Relaxed structures from a DFT study of Hf(MeCp) adsorbed on Hf/N-terminated HfN(100)

They can include metastable forms and reference structures, such as a clean host or a free molecule. Learned potentials proposed many of the starting structures, and made any amorphous part.

A slab (C6H7Hf41N40, net moment 1.5 μB), relaxed in rev-vdW-DF2 with the first 40 atoms held:
94
Lattice="10.1277 0 0 0 10.1277 0 0 0 25" pbc="T T F"
N 0.01 0 6
Hf 5.074 0 6
N 3.048 1.013 6
Hf 8.112 1.013 6
Hf 1.023 2.026 6
N 6.087 2.026 6
Hf 4.061 3.038 6
N 9.125 3.038 6
N 2.035 4.051 6
Hf 7.099 4.051 6
Hf 0.01 5.064 6
N 5.074 5.064 6
Hf 3.048 6.077 6
N 8.112 6.077 6
N 1.023 7.089 6
Hf 6.087 7.089 6
N 4.061 8.102 6
Hf 9.125 8.102 6
Hf 2.035 9.115 6
N 7.099 9.115 6
Hf 0.01 0 8.265
N 5.074 0 8.265
Hf 3.048 1.013 8.265
N 8.112 1.013 8.265
N 1.023 2.026 8.265
Hf 6.087 2.026 8.265
N 4.061 3.038 8.265
Hf 9.125 3.038 8.265
Hf 2.035 4.051 8.265
N 7.099 4.051 8.265
N 0.01 5.064 8.265
Hf 5.074 5.064 8.265
N 3.048 6.077 8.265
Hf 8.112 6.077 8.265
Hf 1.023 7.089 8.265
N 6.087 7.089 8.265
Hf 4.061 8.102 8.265
N 9.125 8.102 8.265
N 2.035 9.115 8.265
Hf 7.099 9.115 8.265
Hf 8.117 0.993 10.523
Hf 1.02 2.014 10.524
Hf 4.061 3.039 10.524
Hf 7.102 4.063 10.523
Hf 0.005 5.084 10.522
Hf 3.037 6.079 10.523
Hf 6.106 7.094 10.522
Hf 2.016 9.11 10.522
Hf 5.086 10.125 10.523
N 3.051 1.007 10.553
N 6.092 2.029 10.553
N 9.124 3.039 10.558
N 2.03 4.048 10.554
N 5.071 5.069 10.553
N 8.116 6.08 10.573
N 1.02 7.093 10.574
N 4.061 8.102 10.557
Hf 9.124 8.103 10.611
N 7.103 9.111 10.567
N 0.006 10.124 10.568
Hf 3.062 1.02 12.705
Hf 6.08 2.039 12.705
Hf 9.125 3.039 12.705
Hf 2.041 4.038 12.706
Hf 5.06 5.058 12.705
Hf 4.06 8.102 12.705
Hf 0.038 0.048 12.794
N 8.097 1.052 12.795
N 0.023 5.028 12.793
Hf 8.085 6.032 12.798
Hf 1.067 7.063 12.799
N 6.048 7.075 12.792
N 9.126 8.101 12.797
N 2.073 9.129 12.792
Hf 7.051 9.142 12.793
N 5.065 0.004 12.863
N 1.027 2.034 12.862
N 4.061 3.039 12.851
N 7.096 4.045 12.86
N 3.055 6.074 12.86
Hf 9.104 8.146 14.918
H 8.642 1.436 16.291
H 6.991 0.779 16.4
C 7.982 0.781 16.881
H 6.702 8.25 17.023
C 8.538 9.521 16.982
H 0.616 9.87 17.036
C 7.788 8.317 17.059
C 9.913 9.168 17.06
C 8.691 7.225 17.199
C 10.012 7.753 17.201
H 8.417 6.178 17.302
H 0.804 7.184 17.312
H 7.868 1.234 17.88

A slab (C6H7Hf41N40, net moment 1.5 μB), relaxed in rev-vdW-DF2 with the first 40 atoms held:
94
Lattice="10.1277 0 0 0 10.1277 0 0 0 25" pbc="T T F"
N 0.01 0 6
Hf 5.074 0 6
N 3.048 1.013 6
Hf 8.112 1.013 6
Hf 1.023 2.026 6
N 6.087 2.026 6
Hf 4.061 3.038 6
N 9.125 3.038 6
N 2.035 4.051 6
Hf 7.099 4.051 6
Hf 0.01 5.064 6
N 5.074 5.064 6
Hf 3.048 6.077 6
N 8.112 6.077 6
N 1.023 7.089 6
Hf 6.087 7.089 6
N 4.061 8.102 6
Hf 9.125 8.102 6
Hf 2.035 9.115 6
N 7.099 9.115 6
Hf 0.01 0 8.265
N 5.074 0 8.265
Hf 3.048 1.013 8.265
N 8.112 1.013 8.265
N 1.023 2.026 8.265
Hf 6.087 2.026 8.265
N 4.061 3.038 8.265
Hf 9.125 3.038 8.265
Hf 2.035 4.051 8.265
N 7.099 4.051 8.265
N 0.01 5.064 8.265
Hf 5.074 5.064 8.265
N 3.048 6.077 8.265
Hf 8.112 6.077 8.265
Hf 1.023 7.089 8.265
N 6.087 7.089 8.265
Hf 4.061 8.102 8.265
N 9.125 8.102 8.265
N 2.035 9.115 8.265
Hf 7.099 9.115 8.265
Hf 8.124 1.01 10.523
Hf 1.028 2.005 10.524
Hf 4.059 3.027 10.523
Hf 7.099 4.051 10.524
Hf 0.012 5.076 10.523
Hf 3.044 6.096 10.522
Hf 6.075 7.091 10.523
Hf 9.145 8.107 10.522
Hf 5.054 10.123 10.522
N 3.044 1.009 10.568
N 6.09 2.02 10.553
N 9.13 3.041 10.553
N 2.035 4.051 10.558
N 5.068 5.061 10.553
N 8.11 6.082 10.553
N 1.027 7.093 10.573
N 4.058 8.106 10.574
Hf 2.035 9.115 10.611
N 7.099 9.115 10.557
N 0.014 10.123 10.568
Hf 6.1 2.032 12.705
Hf 9.119 3.051 12.706
Hf 2.036 4.052 12.705
Hf 5.08 5.051 12.706
Hf 8.099 6.071 12.705
Hf 7.098 9.115 12.705
N 5.112 0.014 12.792
Hf 10.09 0.026 12.793
Hf 3.077 1.06 12.794
N 1.008 2.064 12.795
N 3.062 6.04 12.793
Hf 0.996 7.044 12.798
Hf 4.106 8.075 12.798
N 9.086 8.087 12.792
N 2.037 9.114 12.797
N 8.104 1.017 12.863
N 4.065 3.047 12.861
N 7.099 4.051 12.851
N 0.007 5.057 12.86
N 6.093 7.086 12.86
Hf 2.021 9.155 14.918
H 1.415 2.403 16.291
H 9.926 1.684 16.485
C 0.81 1.727 16.916
C 1.421 0.362 16.999
H 3.614 0.796 17.033
H 9.765 9.148 17.05
C 2.81 0.062 17.058
C 0.72 9.257 17.076
C 1.665 8.2 17.197
C 2.965 8.778 17.188
H 1.434 7.143 17.294
H 3.907 8.244 17.286
H 0.728 2.183 17.917

A slab (C6H7Hf41N40, net moment 1.1 μB), relaxed in rev-vdW-DF2 with the first 40 atoms held:
94
Lattice="10.1277 0 0 0 10.1277 0 0 0 25" pbc="T T F"
N 0.01 0 6
Hf 5.074 0 6
N 3.048 1.013 6
Hf 8.112 1.013 6
Hf 1.023 2.026 6
N 6.087 2.026 6
Hf 4.061 3.038 6
N 9.125 3.038 6
N 2.035 4.051 6
Hf 7.099 4.051 6
Hf 0.01 5.064 6
N 5.074 5.064 6
Hf 3.048 6.077 6
N 8.112 6.077 6
N 1.023 7.089 6
Hf 6.087 7.089 6
N 4.061 8.102 6
Hf 9.125 8.102 6
Hf 2.035 9.115 6
N 7.099 9.115 6
Hf 0.01 0 8.265
N 5.074 0 8.265
Hf 3.048 1.013 8.265
N 8.112 1.013 8.265
N 1.023 2.026 8.265
Hf 6.087 2.026 8.265
N 4.061 3.038 8.265
Hf 9.125 3.038 8.265
Hf 2.035 4.051 8.265
N 7.099 4.051 8.265
N 0.01 5.064 8.265
Hf 5.074 5.064 8.265
N 3.048 6.077 8.265
Hf 8.112 6.077 8.265
Hf 1.023 7.089 8.265
N 6.087 7.089 8.265
Hf 4.061 8.102 8.265
N 9.125 8.102 8.265
N 2.035 9.115 8.265
Hf 7.099 9.115 8.265
Hf 5.068 0.021 10.527
Hf 8.099 1.015 10.522
Hf 1.045 2.031 10.527
Hf 7.079 4.045 10.519
Hf 0.02 5.057 10.521
Hf 3.052 6.055 10.518
Hf 6.085 7.079 10.518
Hf 9.121 8.099 10.525
Hf 2.04 9.129 10.527
N 0.007 0.004 10.555
N 3.052 1.016 10.562
N 6.083 2.029 10.571
Hf 4.059 3.034 10.615
N 9.125 3.036 10.559
N 2.038 4.046 10.569
N 5.071 5.061 10.574
N 8.112 6.067 10.552
N 1.028 7.094 10.558
N 4.061 8.1 10.557
N 7.093 9.114 10.555
Hf 9.123 3.039 12.705
Hf 8.122 6.081 12.704
Hf 1.012 7.096 12.705
Hf 4.064 8.095 12.698
Hf 7.106 9.1 12.705
Hf 10.118 10.121 12.701
Hf 3.031 0.977 12.811
N 0.987 2.009 12.803
Hf 6.134 1.998 12.807
N 4.069 3.056 12.773
Hf 1.987 4.08 12.806
N 7.133 4.059 12.792
Hf 5.098 5.099 12.804
N 3.033 6.109 12.79
N 6.089 7.093 12.845
N 2.024 9.089 12.832
N 5.085 10.088 12.806
N 8.121 1.007 12.863
N 10.126 5.068 12.863
N 9.124 8.101 12.852
Hf 4.011 2.963 14.888
H 2.576 0.058 15.052
C 2.969 0.917 15.618
H 1.127 2.179 15.941
H 5.065 0.258 16.117
C 2.16 1.959 16.2
C 4.24 0.942 16.292
C 4.207 2.003 17.233
C 2.928 2.628 17.186
H 1.789 4.435 17.48
H 5.027 2.301 17.885
C 2.461 3.767 18.039
H 3.304 4.364 18.411
H 1.903 3.394 18.915

A slab (C6H7Hf41N40, net moment 1.5 μB), relaxed in rev-vdW-DF2 with the first 40 atoms held:
94
Lattice="10.1277 0 0 0 10.1277 0 0 0 25" pbc="T T F"
N 0.01 0 6
Hf 5.074 0 6
N 3.048 1.013 6
Hf 8.112 1.013 6
Hf 1.023 2.026 6
N 6.087 2.026 6
Hf 4.061 3.038 6
N 9.125 3.038 6
N 2.035 4.051 6
Hf 7.099 4.051 6
Hf 0.01 5.064 6
N 5.074 5.064 6
Hf 3.048 6.077 6
N 8.112 6.077 6
N 1.023 7.089 6
Hf 6.087 7.089 6
N 4.061 8.102 6
Hf 9.125 8.102 6
Hf 2.035 9.115 6
N 7.099 9.115 6
Hf 0.01 0 8.265
N 5.074 0 8.265
Hf 3.048 1.013 8.265
N 8.112 1.013 8.265
N 1.023 2.026 8.265
Hf 6.087 2.026 8.265
N 4.061 3.038 8.265
Hf 9.125 3.038 8.265
Hf 2.035 4.051 8.265
N 7.099 4.051 8.265
N 0.01 5.064 8.265
Hf 5.074 5.064 8.265
N 3.048 6.077 8.265
Hf 8.112 6.077 8.265
Hf 1.023 7.089 8.265
N 6.087 7.089 8.265
Hf 4.061 8.102 8.265
N 9.125 8.102 8.265
N 2.035 9.115 8.265
Hf 7.099 9.115 8.265
Hf 5.063 0.003 10.524
Hf 8.132 1.018 10.522
Hf 4.041 3.033 10.523
Hf 7.111 4.049 10.523
Hf 0.015 5.044 10.522
Hf 3.046 6.065 10.523
Hf 6.087 7.09 10.524
Hf 9.127 8.114 10.523
Hf 2.031 9.135 10.522
N 0.014 0.003 10.574
N 3.045 1.017 10.568
Hf 1.023 2.026 10.611
N 6.087 2.026 10.558
N 9.128 3.035 10.574
N 2.031 4.047 10.567
N 5.077 5.059 10.553
N 8.118 6.079 10.553
N 1.022 7.09 10.557
N 4.056 8.099 10.553
N 7.097 9.121 10.553
Hf 6.088 2.026 12.705
Hf 5.087 5.07 12.705
Hf 8.107 6.09 12.705
Hf 1.023 7.09 12.705
Hf 4.068 8.089 12.705
Hf 7.087 9.109 12.706
Hf 3.096 0.984 12.793
N 8.076 0.999 12.793
N 1.021 2.025 12.797
N 4.101 3.053 12.795
Hf 9.08 3.066 12.799
Hf 2.062 4.099 12.793
N 10.123 5.102 12.792
N 2.05 9.077 12.792
Hf 10.111 10.083 12.799
N 7.093 4.055 12.86
N 3.053 6.085 12.863
N 6.087 7.089 12.851
N 9.122 8.095 12.86
N 5.083 10.124 12.862
Hf 1.068 2.043 14.918
H 4.495 2.466 16.296
H 3.85 4.122 16.386
C 3.844 3.137 16.877
H 2.785 0.382 17.026
C 2.452 2.591 16.981
H 1.195 4.436 17.031
C 2.089 1.218 17.055
C 1.254 3.349 17.063
C 0.674 1.129 17.199
C 0.156 2.454 17.202
H 0.098 0.214 17.308
H 9.239 2.735 17.31
H 4.295 3.257 17.876
